Calculated properties

compound; symmetry; case; method; remark; result
TiNb; Pm-3m; (110) surface, 9.1 Å film; r²SCAN; -; work function φ 4.63 eV
ScAgHfS4; Imma; -; PBEsol; -; me* 0.23 m_e
Sc₄Au₂AgGa; R3̄m; neutral gallium-on-silver antisite defect, 32-atom supercell, elemental reference states; HSE06; doubtful: it includes the strain energy of another functional's geometry; E_f -0.72 eV
MgMn₂O₈; P3̄m1; -; rVV10; without LO-TO splitting; highest optical phonon frequency at Γ 981 cm^-1
CaTiSb₂; R3̄m; -; BEEF-vdW; -; average DOS within approximately ±0.4 eV of the Fermi level 0.499 states/eV per atom
U2Ni2In; P4/mbm; -; r²SCAN; doubtful: the average over energy may be far from the value at the Fermi level itself, and can even change the other way; spin polarization around the Fermi energy 46.30 %
Mn₂Pd₄SnSb; R3̄m; antimony-site bismuth, 1 of 4 replaced; rev-vdW-DF2; doubtful: it includes the strain energy of another functional's geometry; substitution energy 0.58 eV
MgAg8Sn2; C2/m; (110) surface, 7.9 Å film; HSEsol; doubtful: it includes the strain energy of another functional's geometry; specific surface energy 1.06 J/m2
Co₂PtNi₂; R3̄m; -; EAM (force field); -; "single-crystal elastic constant C44 57.85 GPa; Hill-averaged Poisson ratio 0.343; vL (polycrystal) 4.621 km s⁻¹; speed of sound (shear waves, polycrystal) 2.259 km s⁻¹; Debye temperature ΘD from the average sound velocity 331.6 K"
NbMoSeTe₃; P3m1; neutral molybdenum-on-selenium antisite defect, supercell size: 24 atoms; r2SCAN+rVV10; -; "average outward relaxation of the first-neighbor shell around the defect 0.133 angstrom; largest atomic shift in the host crystal 0.192 angstrom"
Mg₅TiIr₆; Immm; (001) surface plane, 19.5-Å-thick slab; HSE06; doubtful: it includes the strain energy of another functional's geometry; specific surface energy 1.85 J/m2
SrRuNiO₆; P312; (112̄0) surface plane, 5.0-Å-thick slab; r²SCAN; -; "nearest-neighbor distance averaged over all atoms 1.852 angstrom; extent of the slab's atomic coordinates along the surface normal 6.201 angstrom; separation of the closest pair of atoms 1.649 angstrom"